First-principles data

formula	symmetry	method	result
Ga8Rh3Tb3	Immm	r2SCAN	average interband ε₂ between 800 and 2500 nm 34
MnMg3N3	P63/mmc	r2SCAN	hole eff. mass (c direction) 0.19 mₑ